Q: What does phonons at Γ and the response to a field (r2SCAN) give for orthorhombic Tl2Cu2SnS4 (Ibam, #72)?
A: The ħω_po is 11 meV.